First-principles data

Within HSE06 on r2SCAN geometries, an O atom (bonded to 2 In and 2 Zn; 3.22 Å from the defect) at interstitial H (charge +1; as a hydroxyl; nearest metals Ga at 2.4 Å, In at 2.7 Å, Ga at 2.8 Å, Zn at 2.9 Å and In at 3.5 Å) in InGaZnO4 in a low-density amorphous state at 5.53 g/cm³ (remark: such values missed their lab check; a learned potential made the glass; the sign means little, as η is near 1) is found to have an electric quadrupole coupling constant C_Q of the O-17 nucleus of -2.99 MHz.